Formula, Symmetry, System, Method, Remark, Result, lab value
pre-perovskite PbTiO3, I4/m, at 15 GPa, r2SCAN meta-GGA, -, average electron effective mass 1.03 mₑ, -
UGe2, Cmmm, -, r2SCAN meta-GGA, -, magnetic moment per atom 0.69 μB/atom, saturation moment per atom 0.467 μB
CaAu3Ga, I4mm, -, DFT (PBEsol), -, density 11.54 g/cc; average nearest-neighbor distance 2.622 Å; a 4.175 Å; unit cell dimension c 11.56 Å; ⟨d⟩ from the Ca site to its 16 NNs 3.382 Å, -
Pb3Sn2SSe4, R3m, -1.5% biaxial strain in the (0001) plane, DFT (PBEsol), -, volume 26.6 Å³ per atom, -
Ru13Sn3, #221, -, PET-OMat-S (machine-learned potential), without LO-TO splitting, maximum zone-center phonon frequency (no LO-TO splitting) 220 cm⁻¹, -
Na2LiSbS4, I-4, on the lattice of Na2LiSbSe4, WC, doubtful, average electron effective mass 0.42 mₑ, -
RbY2TlSe4, #187, -, DFT (PBEsol), -, volume 28.7 Å³ per atom, -
FePt2Co, #47, -, DFT (PBEsol), -, frequency of the lowest Γ-point optical mode (negative values denote imaginary frequencies) 85.57 cm⁻¹, -
Cu2CdSiTe4, #40, -, B3PW91, doubtful: it includes the strain energy of another functional's geometry, configurational energy (I-42m ordering taken as zero) 26.66 meV atom⁻¹, -
Li2MnZrSe4, #10, spins alternating (010) planes, DFT (PBEsol), -, maximum atom-resolved spin moment 3.960 μB; total energy relative to the ferromagnetically initialized calculation -33.91 meV per Mn atom, -
Cs2N2F, #12, -, PET-MAD-S 1.6 (machine-learned potential), -, bulk elastic modulus 18 GPa, -
Ba2MgWO6 (barium magnesium tungstate), #123, P4/mmm order with 33% unlike pairs, optB86b-vdW, doubtful: it includes the strain energy of another functional's geometry, configurational energy (Fm-3m ordering taken as zero) 196.2 meV atom⁻¹, -